First-principles data

Task: estimate the HISS result for extra H atom at an interstitial site near the amorphous La₂O₃/amorphous SiO₂ interface (amorphous SiO₂ layer, 3.5 Å away from interface 2, bonded to 1 oxygen when the charge is +1 and to 1 silicon when it is -1) (remark: one site in one model; a metastable level in HSE06; not converged with the cell's size; its depth differs with its charge; the same calculation in HSE06 missed its lab check).
Answer: trap energy ET − EV for the 0/-1 transition, with respect to the a-La₂O₃ valence band 1.55 eV

Q: What does HISS give for oxygen vacancy near the a-La₂O₃/a-HfO₂ interface (site in the amorphous HfO₂ film, 2.2 Å off interface 2, CN = 4 (Hf)) (remark: one site in one model; the defect moves or rebonds away from this site; not converged with the cell's size; a lower structure may be missing; the same calculation in HSE06 missed its lab check)?
A: The trap energy ET − EV for the +2/0 transition, with respect to the a-La₂O₃ valence band is 4.14 eV.